Simulation summary

amorphous InGaO_x (In/Ga = 1/2), H atom (of a hydroxyl; nearest O at 0.994 and 1.62 Å; its O has Ga at 1.91 Å (which has 4 O), Ga at 2.27 Å (6 O), In at 2.59 Å (6 O)) at an O vacancy holding two H (charge +2; as one H on metal and a hydroxyl; the missing O was bonded to 2 In and 1 Ga; nearest metals Ga at 1.9 Å, In at 2.3 Å, In at 2.4 Å, In at 3.4 Å and Ga at 3.5 Å)
functional: HSE06 on r2SCAN geometries
remark: such values missed their lab check, which had only other elements; a learned potential made the glass; includes a lasting rearrangement of the glass
²H quadrupole coupling constant C_Q: 0.207 MHz
electric field gradient asymmetry parameter: 0.10

hydroxylated monoclinic ZrO2(-111), with 4.5 bridging OH per nm², surface O atom (bonded to 3 Zr, and to Ti of the adsorbate; 0.9 Å below the adsorbate-free surface's top heavy atom) beside intact adsorbed Ti(NMe2)4, coverage 0.75 per nm²
functional: r2SCAN+rVV10
remark: a bond of the surface opens
d$_{min}$(O–Zr): 2.14 Å
longest O-Zr bond distance: 2.36 Å
O–Ti bond length to the adsorbate: 2.42 Å

VN in P$\bar{6}$m2, no. 187, silver diffusion by exchange with a vacancy, occupying the N lattice site, associated with a missing N atom
functional: optB86b-vdW on r2SCAN geometries
remark: not checked against measurements; an upper bound; activation energies built on it missed their lab check
migration energy in the (001) plane: 3.27 eV
E$_m$ (3D), upper bound: 3.83 eV
highest transition-state energy among the impurity hops, referenced to the ground-state impurity–vacancy complex: 1.39 eV

HCOO adsorbed on a (110) molybdenum surface already carrying 2.3 acetylacetonate groups per square nanometer, 1.75 nm² cell, acac: acetylacetonate
functional: rev-vdW-DF2
remark: this method missed its lab check on clean surfaces; the layer has a lower arrangement that the search missed
formation energy referenced to gas-phase H$_2$O, CH$_4$ and H$_2$: 0.31 eV

RhAl in Pm$\bar{3}$m, no. 221, Cl randomly substituted for Rh, concentration 24% on the rhodium sublattice, 11.8 per 100 sites overall
functional: LDA on PBEsol geometries
remark: the lattice partly rebuilt itself on relaxing; a cell changed shape, which a film might not allow; not fully relaxed
N(E$_F$): 0.26 states/(eV atom)

Si$_{0.5}$Ge$_{0.5}$(100)-(2×1) with the dangling bond of every dimer atom saturated by one Cl, O atom (in O3Ru; bonded to Ru, and to Si of the surface) of reacted RuO4 (split into O2Ru (on Ge and Si), O (on Ge and Si) and O (on Si)), adsorbate coverage of 0.82 per nm²
functional: r2SCAN ΔSCF on r2SCAN+rVV10 geometries
remark: its lab check passed, but had no case like this; one random arrangement of the alloy; other products may be lower
O 1s binding energy (referenced to the vacuum level of the adsorbate-free surface, calibrated to one measured line): 536.19 eV

WOCl4 adsorbed on Si-terminated tetragonal WSi2(112) precovered with 7.2 H per nm², 1.24 nm² cell
functional: optB88-vdW//rev-vdW-DF2
remark: the same calculation in rev-vdW-DF2 missed its lab check on clean surfaces; the layer rearranges into a higher form than its reference, and a lower one may exist
energy of adsorption (negative = exothermic): -1.63 eV

monoclinic HfO$_2$, complex of a hydrogen interstitial and a lanthanum-on-hafnium substitution (H$_{\mathrm{i}}$–La$_{\mathrm{Hf}}$), charge -2, C1 symmetry, local vibrational mode: the highest of 3
functional: r2SCAN meta-GGA
Δω$_{harm}$ (H→D at the defect): -382.4 cm-1
harmonic isotopic frequency ratio ω_H/ω$_D$ (D substituted for the H atom of the defect): 1.390

aqueous TaO(OH)$_2$-OTaO(OH)$_2$ + H$_3$PO$_4$ reaction (Ta–O cleavage, Ta$_2$O$_5$ cluster model), explicit solvation by 2 further H2O, 1 mol dm⁻³ etchant, mechanism in which the metal first coordinates the new ligand
functional: PBE0-D3(BJ)/SMD//B3LYP-D4
remark: this method missed its lab check; a lower path may exist; the metal has fewer neighbors than in many solids, so may react far more easily than its film; the metal may hold too few waters; ωB97M-V's barriers on metals are below measured ones; forms with a further bridge, which can be much lower, were left out
Gibbs free energy of activation ΔG‡ at 25 °C for the greatest climb from the reactants or any previously reached minimum: 64.3 kJ mol⁻¹
log10(k$_{Eyring}$/s⁻¹) per bond at 25 °C with 1 mol/L etchant: 1.5

β-Si3N4(0001) with 6.0 NH2 and 6.0 NH per nm², after 4.0 exchanges per nm² of NH2 for F, one impact of a neutral 50 eV Ar atom, incident along the normal, aimed at a point 0.1 Å from the highest Si atom, on a line that passes 0.54 Å from H 0.8 Å above the top and 0.95 Å from N at the top, slab at 0 K
functional: r2SCAN meta-GGA
remark: not checked against measurements; a longer run might end differently; one trajectory, not a mean
permanent energy change of the relaxed substrate and any sputtered or scattered species at rest, referenced to the unbombarded substrate and free projectile: 6.24 eV

reconstructed hydroxylated tetragonal SrTiO$_3$(001), SrO-terminated, with OH bridging two Sr and lattice OH, after adsorbing 6.6 HCl per nm², 1.21 nm² surface cell
functional: r2SCAN+rVV10
remark: a rebuilt layer, which a real surface needn't reach
valence band maximum of the slab's upper half relative to vacuum: -6.73 eV
CBM of the slab's upper half vs. vacuum: -4.22 eV

cubic Sc$_2$O$_3$, ruthenium-on-scandium substitution (Ru$_{\mathrm{Sc}}$), 8a site, CN = 6 (O), d$_{avg}$ = 2.12 Å
functional: r2SCAN meta-GGA
minimum Ru–O interatomic distance in charge state -1: 2.17 Å
off-centre displacement of the Ru atom at charge -1: 0.00 Å
minimum Ru–O interatomic distance in charge state -4: 2.04 Å
off-centre displacement of the Ru atom at charge -4: 1.19 Å